[HSE06 on r2SCAN+rVV10 geometries] P42/nmc Hf0.5Zr0.5O2 containing 1.56% uncompensated V_O per O site, stress-free, one quasi-random Hf16Zr16O63 cell (remark: the same calculation in r2SCAN+rVV10 missed its lab check): energy above the polar orthorhombic phase (Pca2_1) = 51.2 meV per formula unit
[ωB97M-V//ωB97X-D3(BJ)] gas-phase ion-pair formation e⁻ + Mo(NtBu)(NH2) → Mo(NtBu)⁺ + NH2⁻ + e⁻ (remark: not checked against measurements): thermochemical onset at 0 K = 9.29 eV
[binary-encounter-Bethe (BEB) theory on Hartree-Fock orbitals with an ωB97M-V threshold] gaseous CoF(CO)3, name: tricarbonylfluorocobalt (remark: not checked against measurements; Hartree-Fock's electronic state may differ from DFT's; a ground state's spin is unsure): Maxwellian electron-impact ionization rate coefficient at T_e = 2 eV = 1.2e-16 m³/s, Maxwellian electron-impact ionization rate coefficient at T_e = 3 eV = 9.2e-16 m³/s, Maxwellian electron-impact ionization rate coefficient at T_e = 5 eV = 6.8e-15 m³/s, Maxwellian electron-impact ionization rate coefficient at T_e = 10 eV = 4.6e-14 m³/s
[r2SCAN+rVV10] free-standing (110) film of 10 cation layers cut from zinc blende (F-43m) AlN, indexed on a 4.4 × 4.4 × 4.4 Å cell, 2×2 cell, with 3 HF taken up on each face per 54 Å² cell (remark: not checked against measurements): longitudinal surface stress along the 6.17 Å edge of the surface cell (negative if compressive) = -1.40 N/m, surface stress perpendicular to the 6.17 Å cell edge (tensile positive) = -0.68 N/m, absolute value of the shear surface stress τ_xy with x parallel to the 6.17 Å lattice vector = 0.03 N/m
[DFT-HSE06] zincblende indium arsenide, Cd_In center, with the pure elements as reservoirs (remark: not checked against measurements): defect formation energy at mid-gap = 0.96 eV, thermodynamically stable charge state at E_F = E_VBM + E_g/2 = -1 e, defect formation energy of the -1 charge state for E_F at the valence band edge = 1.17 eV
[transition-state theory on RPBE//r2SCAN+rVV10] otherwise clean GaN(10-10), strained by +3.0% in its plane, reaction CH3* + H* → CH4(g) (recombinative desorption) at two bonded surface atoms (Ga-CH3 and N-H), 1.40 nm² cell (remark: r2SCAN+rVV10 missed its lab check on barriers): log₁₀ of the first-order rate constant for barrier crossing at 700 °C, in s⁻¹ = 1.9, log₁₀ of the first-order rate constant for barrier crossing at 900 °C, in s⁻¹ = 3.9, log₁₀ of the first-order rate constant for barrier crossing at 1100 °C, in s⁻¹ = 5.3
[scalar-relativistic r2SCAN] two-atom system of uncharged H and S in free space, lowest electronic state found, the interaction energy over the bare nuclei's repulsion (remark: not checked against measurements): ratio of the interatomic potential to the unscreened nuclear Coulomb repulsion at 0.25 Å = 0.292, ratio of the interatomic potential to the unscreened nuclear Coulomb repulsion at 0.3 Å = 0.249, ratio of the interatomic potential to the unscreened nuclear Coulomb repulsion at 0.35 Å = 0.214, ratio of the interatomic potential to the unscreened nuclear Coulomb repulsion at 0.4 Å = 0.184, ratio of the interatomic potential to the unscreened nuclear Coulomb repulsion at 0.45 Å = 0.157, ratio of the interatomic potential to the unscreened nuclear Coulomb repulsion at 0.5 Å = 0.131
[ωB97M-V/C-PCM//B3LYP-D4] splitting of the Si(OH)-Si surface dimer at its Si-Si bond by OH⁻ dissolved in water, on a nine-atom Si(100) cage with added H termination that models silicon, 3 further explicit waters, etchant at 1 mol/L, direct path with no adduct (remark: this method missed its lab check): ΔG of the reactant complex vs. separated reactants (25 °C) = -21.8 kJ/mol, Gibbs free energy of the first transition state (Si-O bond formation and Si-Si bond cleavage) relative to the separated reactants at 25 °C = 42.3 kJ/mol, relative Gibbs energy ΔG of the intermediate (bond cleaved, incoming group bound to the central atom, 25 °C, separated reactants as zero) = -46.7 kJ/mol, ΔG‡(TS2, H transfer) measured from the separated reactants at 25 °C = -26.1 kJ/mol, relative Gibbs energy of the post-reaction complex (25 °C, separated reactants as zero) = -100.2 kJ/mol